Computed values

We ran r²SCAN on Ni3Co (space group P63/mmc) and found that its transverse sound velocity vt of the polycrystalline aggregate is 3.046 km s⁻¹ and its elastic-constant Debye temperature TD is 462.9 K.
We ran SevenNet-l3i5 (machine-learned potential) on SSe2TeZn4 (space group Pm, No. 6) and found that its transverse sound velocity vt of the polycrystalline aggregate is 2.017 km s⁻¹ and its elastic-constant Debye temperature TD is 233.0 K.